{"formula": "CdO", "sg": "Fm3̄m", "case": "under biaxial strain of +1.2% in the (001) plane", "measured": "unstrained CdO (Fm-3m): smallest direct gap 2.3 eV (approximate)", "xc": "HISS", "remark": "doubtful", "calculated smallest direct gap [eV]": 3.298}
{"formula": "InGa₃Te₃S", "sg": "P3m1", "case": "under biaxial strain of +1% in the (0001) plane", "xc": "HSE06+D3", "calculated smallest direct gap [eV]": 1.124, "energy relative to the unstrained cell [meV/atom]": 1.575, "mean in-plane stress, positive in tension [GPa]": 0.897}
{"formula": "AgInCl4", "sg": "I-4", "case": "at 6 GPa", "xc": "GGA-PBEsol", "calculated smallest direct gap [eV]": 1.967}
{"formula": "LuH₂Br", "sg": "R3̄m", "xc": "LDA", "calculated smallest direct gap [eV]": 1.399}
{"formula": "BaTiP₂S₈", "sg": "P3̄", "case": "under biaxial strain of +1.5% in the (0001) plane", "xc": "WC", "calculated smallest direct gap [eV]": 0.933}
{"formula": "YTlSnI6", "sg": "P312", "xc": "PBE0", "calculated smallest direct gap [eV]": 4.213}
{"formula": "Hg₂Zn₂STe₂Se", "sg": "Pm", "xc": "r2SCAN+SOC", "remark": "doubtful: the gap is so narrow that the bands may be crossed or inverted", "calculated smallest direct gap [eV]": 0.049}
{"formula": "NaCaSb", "sg": "F4̄3m", "case": "in the unit cell of NaCaAs", "xc": "LDA", "calculated smallest direct gap [eV]": 1.689}
{"formula": "AgZrPO₅", "sg": "C2/c", "xc": "RS-DDH", "calculated smallest direct gap [eV]": 5.646}
{"formula": "AlBP2", "sg": "P-4m2", "xc": "B3LYP", "calculated smallest direct gap [eV]": 2.251}
{"formula": "InAlBP3", "sg": "Cm", "case": "+2.4% uniaxial strain along [010], other dimensions held", "xc": "PBEsol+D3", "calculated smallest direct gap [eV]": 0.657}
{"formula": "MgGa₂Se₂Te₂", "sg": "C2", "xc": "r²SCAN", "calculated smallest direct gap [eV]": 1.991}